First-principles data

α-cristobalite SiO2(101) with 4.9 single silanols per nm², C atom (in C8H21HfO4; bonded to 3 H and C; C-C 1.51 Å; one of 2 alike) of reacted Hf(OEt)4 (turned into C8H21HfO4 (with H from the slab, on O)), coverage 0.61 per nm² | HSE06 ΔSCF on r²SCAN+rVV10 geometries (remark: not checked against measurements; other products may be lower) | core-level C 1s binding-energy shift (relative to C bonded to 3 H and C in gaseous Hf(OEt)4): 0.05 eV